{"formula": "Ba1 Gd1 P2 Pd2", "sg": "P63/mmc", "xc": "r2SCAN meta-GGA", "volume [Å³ per atom]": 22}